First-principles data

hexagonal close-packed titanium, (10-11) surface orientation, in-plane transport direction orthogonal to [-12-10], no grain boundaries, purely diffuse surface scattering
functional: PBEsol + a Boltzmann size-effect model
remark: not checked against measurements; the lattice has imaginary phonons at 295 K in one or more functionals
square-wire resistivity at 295 K (5 nm wide): 69.2 μΩ cm
square-wire resistivity at 295 K (10 nm wide): 58.1 μΩ cm
square-wire resistivity at 295 K (20 nm wide): 52.7 μΩ cm

monoclinic HfO2(001) between TaN(001) electrodes, Hf atom (bonded to 6 O at 2.02 to 2.64 Å and 1 N at 2.23 Å; 2.5 Å into the monoclinic HfO2(001) from the electrode's outer plane) in a stack
functional: PBEsol ΔSCF on r2SCAN geometries
remark: atoms' shifts narrowly missed their lab check; one small model of the interface; the stack has a lower, rebuilt form; a final state screened by an electron from the metal, up to 1 eV under the poorly screened one; the oxide's binding energies are probably too high
difference of the Hf 4f binding energy from that of gaseous HfF4 (the solid's counted from the Fermi level, and the gas's from the vacuum level): -8.05 eV

amorphous SiO2 with 4.1 OH per 100 Å² of surface, reaction [C4H6O2]H* + RuO4 → [C4H6O2]ORuO2(OH)* at a full inhibitor layer of butanoic acid (bound by nPrCOOH + OH* → C4H7O2* + H2O; 3.4 per nm²), surface cell area 1.45 nm², p = 10 Pa
functional: transition-state theory on optB88-vdW//r2SCAN+rVV10
remark: not checked against measurements; one patch of a glass that a learned potential made; the slab has a lower form; with estimated vibrations
log10 of the net rate per site in s⁻¹, ignoring competing reactions (150 °C): -4.4
log10 of the net rate per site in s⁻¹, ignoring competing reactions (250 °C): -3.4
log10 of the net rate per site in s⁻¹, ignoring competing reactions (350 °C): -2.9

zinc-blende SiC (3C, F-43m) with 3.12% Bi substitution on the C sublattice (1.5×10²¹ dopants/cm³), neutral dopants arranged periodically, fixed undoped r2SCAN cell, without spin-orbit interaction
functional: HSE06 on r2SCAN geometries
remark: not checked against measurements
number of free electrons per dopant: 1
calculated band gap of the undoped host: 2.223 eV